* cubic HfO₃Pb, optimization started from an orthorhombic Pmmm cell: r²SCAN enthalpy of formation -2.85 eV atom⁻¹
* Ge₂Ni₇Si₂ [P3m1]: GGA-PBEsol enthalpy of formation -0.41 eV atom⁻¹
* Al₃AsNP [Imm2]: r²SCAN enthalpy of formation -0.73 eV atom⁻¹
* GeO₆Sb₂ [R3]: SevenNet-l3i5 (machine-learned potential) enthalpy of formation -1.20 eV atom⁻¹
* SSeTe₄Zn₆ [C222]: GGA-PBE enthalpy of formation -0.53 eV atom⁻¹
* KMo₂O₆Y [P4/mmm]: GGA-PBE enthalpy of formation -2.35 eV atom⁻¹
* Ga3Al2As4P [R3m]: r2SCAN+D4 enthalpy of formation -0.52 eV atom⁻¹
* Hf₂KSe₆Y [Amm2]: GGA-PBEsol enthalpy of formation -1.25 eV atom⁻¹
* AsCrNi [P6̄2m]: r²SCAN (remark: doubtful: it includes the strain energy of another functional's geometry) enthalpy of formation -0.34 eV atom⁻¹
* GeBiSbTe4 [C2/m]: PET-OMat-S (machine-learned potential) enthalpy of formation 0.00 eV atom⁻¹
* C₂SiTa [P3m1]: PET-OMat-S (machine-learned potential) enthalpy of formation 0.08 eV atom⁻¹
* CoMnPd₃Pt₃ [P4̄m2]: GGA-PBE enthalpy of formation -0.15 eV atom⁻¹
* Al₃N₄Sc [Cm], Cm ordered phase, 46% dissimilar pairs: GGA-PBEsol (remark: doubtful: it includes the strain energy of another functional's geometry) enthalpy of formation -1.52 eV atom⁻¹
* AgNi₂Sn [Pmm2]: GGA-PBEsol enthalpy of formation -0.03 eV atom⁻¹
* C₂SiZr [P6₃mc]: GGA-PBEsol enthalpy of formation 0.00 eV atom⁻¹
* MoSe₈W₃ [P6̄m2]: r2SCAN+rVV10 enthalpy of formation -0.65 eV atom⁻¹
* SSeV [P6₃mc]: GGA-PBE (remark: doubtful: it includes the strain energy of another functional's geometry) enthalpy of formation -0.75 eV atom⁻¹
* MgSnSi2O7 [C2]: SevenNet-l3i5 (machine-learned potential) enthalpy of formation -2.46 eV atom⁻¹
* O₃PbZr₂ [P6̄m2]: GGA-PBE (remark: doubtful: it relaxed to a cell whose proportions differ from the given one's by over 8%) enthalpy of formation -2.10 eV atom⁻¹
* Sb2CoAlO6 [Pmm2]: DFT-LDA (remark: doubtful: it includes the strain energy of another functional's geometry) enthalpy of formation -1.67 eV atom⁻¹
* AlHfNi [P6̄2m]: LAK enthalpy of formation -0.63 eV atom⁻¹
* rock-salt AsZr: WC enthalpy of formation -1.17 eV atom⁻¹
* F₆PtRb₂ [P3̄m1]: GGA-PBEsol (remark: doubtful: it includes the strain energy of another functional's geometry) enthalpy of formation -2.17 eV atom⁻¹
* O₆Pb₂TiZr [I4mm]: MACE-MPA-0 (machine-learned potential) enthalpy of formation -2.52 eV atom⁻¹